{"formula": "4H-SiC", "case": "interstitial Fe (Fe_i) diffusion, path: the lowest for long-range travel within one plane, charge 0", "xc": "PBEsol", "remark": "a rival form or path lies close; not checked against measurements", "migration volume (positive if pressure raises the barrier) [Å³]": 4.9}
{"formula": "diamond (C)", "case": "interstitial W (W_i) diffusion, path: the lowest for long-range travel, charge 0", "xc": "HSE06", "remark": "a rival form or path lies close; the same calculation in r2SCAN missed its lab check", "migration volume (positive if pressure raises the barrier) [Å³]": 3.1, "slope of the migration barrier with tensile biaxial strain in the (001) plane (minimum over orientations) [meV/%]": -284, "slope of the migration barrier with tensile biaxial strain in the (001) plane (maximum over orientations) [meV/%]": 51, "slope of the migration barrier with tensile strain under uniaxial stress along [110] (minimum over orientations) [meV/%]": -275, "slope of the migration barrier with tensile strain under uniaxial stress along [110] (maximum over orientations) [meV/%]": 325}
{"formula": "monoclinic HfO2", "sg": "No. 14", "case": "interstitial Co (Co_i) diffusion, path: the lowest for long-range travel along one line, charge +2", "xc": "r2SCAN", "remark": "a change of spin could lower the barrier; a rival form or path lies close; not checked against measurements", "migration volume (positive if pressure raises the barrier) [Å³]": 6.5}